Simulation summary

DFT-PBE gives Pr2Co15Al2 (R-3m) a cell length a of 8.422 Å and a lattice constant c of 12.33 Å.
DFT-PBEsol gives Ge2SSe (R-3m) a cell length a of 3.856 Å, a lattice constant c of 18.86 Å, a density of 5.255 g/cc and a nearest-neighbor distance averaged over all atoms of 2.706 Å.
PBE+D4 gives NaAg2PS4 (P-42c) (remark: doubtful) a highest zone-center phonon frequency of the computed cell of 533.6 cm^-1.
DFT-PBEsol predicts that ordered Mg0.1Cd0.1Zn0.8O (P3m1) (uniaxially strained by +2% along [1-100]) has an atomic volume of 12.3 A^3/atom.
LDA (VWN) predicts that Ba3O2Se (P-3m1) has an electron effective mass m* of 0.47 m₀.
PET-OMAD-S (machine-learned potential) predicts that B2 KCl (Pm-3m) has an energy difference ΔE vs. the rock salt (B1) structure of 53.40 meV/atom.
PET-OMat-S (machine-learned potential) gives ordered Sc0.6In0.2Ga0.2N (Cm) a formation energy from the elements of -1.09 eV/atom.
revTPSS predicts that Cd5Se2Te3 (Cm) (remark: doubtful: it includes the strain energy of another functional's geometry) has a formation energy from the elements of -0.42 eV/atom.
DFT-HSE06 predicts that a two-dimensional (2D) nanosheet of HfO2 has a calculated smallest direct gap of 6.667 eV.
DFT-PBEsol gives t-ZrO2 (uniaxially strained by +2% along [110]) a calculated smallest direct gap of 3.920 eV. As measured, ZrO2 (tetragonal, P42/nmc) has a smallest direct gap of 5.87 eV (film, nanostructure, 5 nm layers in Al2O3 nanolaminate, Al2O3 absorption subtracted, optical transmission and reflection).
LAK predicts that Au3Pb (Pmmn) has a density of electronic states g(E) within roughly 0.2 eV on either side of the Fermi level of 0.276 states/eV per atom.
DFT-PBEsol predicts that MgZnSnO4 (Imma) (under an applied pressure of 3 GPa) (remark: doubtful) has a hole conductivity effective mass (directional harmonic mean) of 1.532 m₀.